DFT results

DD-PBE0 on HSE06 geometries run on ZB gallium arsenide, complex of the Ga vacancy and Ga-site Si, charge -1, spin 1/2, about C1 symmetry, nucleus: Ga with 4 As at 2.45 to 2.48 Å, 2.45 Å from the atom with the most spin (remark: the isotropic part lacks core polarization) finished: A_iso(⁶⁹Ga) = -24.8 MHz, b(⁶⁹Ga) (axial hf term, A∥ = a + 2b) = 4.18 MHz
r2SCAN on HSE06 geometries run on monoclinic gallium oxide, Ga-site Ir, charge +2, spin 1, on the Ga site with 6 O at a mean 2.00 Å, about Cs symmetry, nucleus: Ga with 6 O at 1.91 to 2.11 Å, 3.13 Å from the atom with the most spin, mean of 2 alike (remark: the isotropic part lacks core polarization; in a test radical the isotropic part was over 25% off the all-electron value) finished: A_iso(⁶⁹Ga) = -13.7 MHz, b(⁶⁹Ga) (axial hf term, A∥ = a + 2b) = 0.32 MHz
DD-PBE0 on HSE06 geometries run on wurtzite gallium nitride (#186), complex of a Li interstitial defect and Ga-site Fe, charge +1, spin 5/2, about Cs symmetry, nucleus: Ga with 4 N at 1.94 to 1.95 Å, 3.19 Å from the atom with the most spin (remark: the isotropic part lacks core polarization) finished: A_iso(⁶⁹Ga) = 5.41 MHz, b(⁶⁹Ga) (axial hf term, A∥ = a + 2b) = 1.15 MHz
DD-PBE0 on HSE06 geometries run on zinc-blende GaP (F-43m), Cd on Ga's site next to interstitial H, charge -1, spin 1/2, about C3v symmetry, nucleus: Ga with 4 P at 2.34 to 2.36 Å, 4.89 Å from the atom with the most spin, mean of 3 alike (remark: this charge is never the stable one; the isotropic part lacks core polarization) finished: A_iso(⁶⁹Ga) = 36.9 MHz, b(⁶⁹Ga) (axial hf term, A∥ = a + 2b) = 0.94 MHz